Simulation summary

Ca2 Hf2 O3 S3 [Fmm2, orthorhombic] by GGA-PBEsol → atomic volume 17.4 Å3/atom
La1 Li2 S4 Y1 [I4̄m2, tetragonal] by PET-MAD-S 1.6 (machine-learned potential) → atomic volume 22.4 Å3/atom
Ag1 Cr4 Mn1 Se8 [F4̄3m, cubic] by GGA-PBEsol → atomic volume 20.6 Å3/atom
Co2 Hf1 Mg1 [Fm3̄m, cubic] by MS1 → atomic volume 14.0 Å3/atom